DFT results

WRu (P4/nmm) by MS1 => theoretical band gap 0.00 eV; vs experimental value: WRu (phase not stated): band gap = 0 eV (a metal, no gap)
intermetallic V2MnIr3 (P4/mmm) by GGA-PBEsol => lattice constant a 3.124 Å, lattice constant c 8.372 Å, density 14.91 g/cm³, mean distance to the nearest neighbour 2.590 Å, mean distance from Ir to its 14 nearest neighbours 2.784 Å
YLaTe2F2 (P2/m) by SCAN => theoretical band gap 0.97 eV
intermetallic SrMgZnAl (F-43m), at a pressure of 1.5 GPa by LDA (VWN) => density of states within about 0.2 eV of the Fermi level 0.351 states/eV per atom, mean Fermi velocity 8.384 10⁵ m/s